When interstitial O in 4H-SiC [P63mc] (4H polytype, charge +1, spin 1/2, about Cs symmetry, nucleus: C with 1 O at 1.39 Å and 2 Si at 1.81 Å, with the most spin) is calculated with DD-PBE0 on HSE06 geometries, the isotropic ¹³C hyperfine coupling a is 66.1 MHz, the axial ¹³C hyperfine coupling b (A∥ = a + 2b) is 68.6 MHz and the net spin on the atom (in its Voronoi cell) is 0.683 electrons.